Calculated properties

Within DFT-r2SCAN, vacancy-compensated Cr-doped Hf0.5Zr0.5O2 (monoclinic, P21/c) with 18.8% Cr on cation sites and 4.69% vacancies on O sites (stress-free, one quasi-random Hf13Zr13Cr6O61 cell) (remark: not checked against measurements) is found to have a second-longest pseudocubic lattice parameter of 5.114 Å and a largest of the three pseudocubic cell lengths of 5.281 Å.